We ran r²SCAN+rVV10 on hexagonal W3TiNaSi8N16 in P-6m2, hexagonal and found that its atomic volume is 11.1 Å³ per atom.
When orthorhombic SiAsS in Pnna, orthorhombic is calculated with HSE06+D3, the atomic volume is 22.1 Å³ per atom.